DFT results

Compound	System	Functional	Normal kinetic energy of the H atom at 2.13 fs [eV]	Normal kinetic energy of the H atom at 4.97 fs [eV]	Normal kinetic energy of the H atom at 9.29 fs [eV]	Normal kinetic energy of the H atom at 15.43 fs [eV]	Normal kinetic energy of the H atom at 23.41 fs [eV]	Normal kinetic energy of the H atom at 33.91 fs [eV]
initially bare Si(100), with buckled dimers (p(2×2)), then modified (added HF: 6.8 per nm²)	recoil ejection of H from the surface, kick along the outward normal to the H atom, which has 1 H-Si bond to the surface and lies 1.88 Å below the highest atom, 1.18 nm² cell at 0 K, one trajectory after a recoil of 3.729 eV	r2SCAN molecular dynamics	2.59	1.10	0.48	0.23	0.15	0.13